At the DFT-r2SCAN level, the (10-13) surface of ZrTaB4 (P6/mmm) shows a work function of 4.06 eV.
At the DFT-r2SCAN level, the (11-22) surface of AuBe2 (P63/mmc) shows a work function of 5.05 eV.
At the DFT-r2SCAN level, the (111) facet of AuCu3-type YbSn₃ shows a work function of 3.86 eV.
At the DFT-PBEsol level, the (011̄2) facet of Ta₉C₅ (R3̄m, rhombohedral) shows a work function of 3.78 eV.
At the DFT-r2SCAN level, the (100) facet of PdSbAs (P2₁3, cubic) shows a work function of 4.75 eV.
According to DFT-r2SCAN, the (120) facet of Pt₂HgSb (Pbcm, orthorhombic) has a work function of 4.68 eV.
According to DFT-r2SCAN, the (130) facet of Nb₅Ni₂B₅ (Cmcm, orthorhombic) (spin-unpolarized) has a work function of 4.37 eV.
At the DFT-r2SCAN level, the (411) surface of Mo (Im-3m) shows a work function of 3.80 eV. When Mo (Im-3m) is measured, the work function is 4.53 eV.